Simulation summary

C10H8N4S in P3221 by r2SCAN+rVV10 → average Bader charge of C 0.39 e, average Bader charge of H 0.13 e, average Bader charge of N -1.33 e, average Bader charge of S 0.36 e
tetragonal MgCoGaO4 in P4122 by r2SCAN+U → 3d-projected electron count per Co site in the occupied bands 7.1, occupied Co 3d band centre relative to the VBM -1.96 eV, 4s-projected electron count per Ga site in the occupied bands 0.5, occupied Ga 4s band centre relative to the VBM -6.02 eV, 4p-projected electron count per Ga site in the occupied bands 0.7, occupied Ga 4p band centre relative to the VBM -4.02 eV
tetragonal Sr2H2Po in I4/mmm by r2SCAN+SOC → hole-band spin splitting 0.00 meV, valence-band spin-splitting constant 0.00 eV Å, spin splitting of the conduction band 0.00 meV, conduction-band spin-splitting coefficient α 0.00 eV Å
rhombohedral CsCu2SbCl6 in R-3 by HSE06 → theoretical smallest direct gap 3.50 eV, theoretical fundamental gap including spin–orbit effects 3.15 eV, theoretical lowest direct bandgap including spin-orbit interaction 3.29 eV
CaFe2Ti2(PO4)6 in R3 by r2SCAN+U → n-type DOS effective mass 9.6 m_0, 300 K effective density of conduction-band states N_C 7.5e+20 cm^-3, CB1–CB2 separation within the CBM spin channel 0.00 eV, ΔE from CBM to opposite-spin CBM 1.75 eV, hole effective mass 8.7 m_0, effective hole mass for density of states calculations 9.1 m_0
Zr2Pt4AlSi3 in P-4m2 by r2SCAN → N(E_F) 0.26 per eV per atom
tetragonal Pd7AuP2 in I4/mmm by r2SCAN → 400–700 nm absorption cross section per volume of a sphere in water in the small-particle limit 19 μm²/μm³, 700–1350 nm absorption cross section per volume of a sphere in water in the small-particle limit 5.9 μm²/μm³
triclinic CsAgSb2Cl8 in P-1 by r2SCAN+rVV10 → E_hull 36 meV per atom, cohesive energy 2.90 eV atom⁻¹, density 3.65 g/cc, E_form (SOC) -1.228 eV atom⁻¹